With GFN1-xTB (tight binding), we obtain for cubic Ge5C3 (space group #215) a bulk modulus of 121 GPa.